Simulation summary

Crystal & Symmetry & Theory & Average DOS within approximately ±0.4 eV of the Fermi level [states/eV per atom] \\
\hline
WMoSe$_{2}$Te$_{2}$ & Pm & rev-vdW-DF2 & 0.306 \\